compound	space group	theory	volume per atom [A^3/atom]
NbCoGe	No. 62	GGA-PBEsol	13.7